When LiSbSe2 in Pmmm is calculated with r2SCAN+rVV10 (remark: doubtful: it includes the strain energy of another functional's geometry), the configurational energy (I41/amd ordering taken as zero) is 48.93 meV/atom.